Computed values

The point defect Fe_Ga (site 3 of 3) in Ga5AlAs3Sb3 (R3, No. 146) (1 out of 10) was studied in PBEsol, where its DOS near EF (about ±0.4 eV) equals 0.250 states/eV per atom, its spin polarisation in the vicinity of the Fermi level equals -26.83 %, its total magnetization of the cell equals 3.603 μB and its maximum atom-resolved spin moment equals 2.767 μB.